DFT results

We ran PBEsol on a zinc-for-silicon substitution (site 1 of 3) in orthorhombic BaSi2 (1 out of 32) and found that its ΔE_sub is 1.11 eV.
We ran PET-OMat-S (machine-learned potential) on an arsenic-for-bismuth substitution in Pd3Bi3Sb [R-3] (1 out of 12) and found that its ΔE_sub is 0.23 eV.
We ran PBEsol on a zirconium-for-scandium substitution (site 2 of 2) in Sc2AlN3 [Pmmn] (1 out of 16) and found that its ΔE_sub is 0.14 eV.
When a lead-for-gallium substitution in chalcopyrite CuGaTe2 (1 out of 8) is calculated with r²SCAN, the ΔE_sub is 1.14 eV.
We ran HSE06 on Ni substituting for Pd (site 2 of 3) in Zr3Pd4 [R-3] (1 in 16) and found that its ΔE_sub is 1.19 eV.
When Cu substituting for Pd (8-fold site) in BaPd5 [P6/mmm] (1 in 30) is calculated with GAM (remark: doubtful: it includes the strain energy of another functional's geometry), the ΔE_sub is 0.06 eV.
When Ga substituting for Co in RhCoAl2 [Fm-3m] (1 in 8) is calculated with MACE-MPA-0 (machine-learned potential), the ΔE_sub is 1.68 eV.
When Mn substituting for Mo (site 6 of 7) in Nb3Mo13 [Amm2] (1 in 26) is calculated with HSE06, the ΔE_sub is 2.33 eV.